Calculated properties

GGA-PBE predicts that Al₂As₃Ga (P3m1, No. 156) (-2.4% biaxial strain in the (0001) plane) has a calculated smallest valence-to-conduction band gap at the same k-point of 1.114 eV. GGA-PBEsol predicts that WC-type MoN (P6̄m2, No. 187) (+1.5% biaxial strain in the (0001) plane) (remark: without LO-TO splitting) has a maximum zone-center phonon frequency (no LO-TO splitting) of 488 cm⁻¹. SevenNet-0+D3(BJ) (machine-learned potential) predicts that AgCl₆Cs₂Sc (P4/mmm, No. 123) (+1.5% biaxial strain in the (001) plane) has a mean atomic volume of 29.6 Å³/atom. PBE+D3(BJ) predicts that As₂Cl₂MoTa (Cm, No. 8) has a mean atomic volume of 18.5 Å³/atom. MACE-MPA-0 (machine-learned potential) predicts that NbSi₄Ti (F222, No. 22) (+1.5% biaxial strain in the (100) plane) has a mean atomic volume of 14.8 Å³/atom. GGA-PBE predicts that Li₂Mg₂O₅Sr₂ (P3̄m1, No. 164) has a min. optical phonon freq. at Γ (imag. as negative) of 90.53 cm⁻¹ and an average high-frequency dielectric constant of 3.603. Experiment gives AgBr (Fm-3m) a longitudinal speed of sound of 2.9 km/s and a Debye temperature of 140 K (calorimetric, Debye fit near T = 0.3 theta). GGA-PBEsol predicts that rock salt AgBr (started as rocksalt) has a polycrystalline P-wave velocity of 3.123 km/s, a S-wave velocity of the polycrystalline material of 1.245 km/s and a θ_D from the mean sound velocity of 148.0 K. MACE-MPA-0 (machine-learned potential) predicts that Ag₂CuIn (P4/mmm, No. 123) has an elastic stiffness constant C44 of 27.41 GPa and a Poisson's ratio (Hill) of 0.375. Measurements on Ag (Fm-3m) find a bulk modulus of 100 GPa (approximate value). GGA-PBE gives Ag (Fm-3m) a bulk modulus K of 92 GPa. PBE+D3(BJ) gives AlAs₃Sb₂ (P3m1, No. 156) (remark: doubtful: it relaxed to a cell whose proportions differ from the given one's by over 8%) a min. optical phonon freq. at Γ (imag. as negative) of -26.37 cm⁻¹. GGA-PBEsol gives a sheet of Ga4Te2SeS an average nearest-neighbor distance of 2.471 Å, a separation of the outermost nuclei along the surface normal of 4.912 Å, a unit cell dimension a of 3.863 Å, a cell parameter along the b axis of 6.683 Å and a mean Ga-site bond distance (CN = 4) of 2.508 Å. PBE+D3(BJ) gives BiTaS4 (P-6m2) an E_f of -0.48 eV/atom.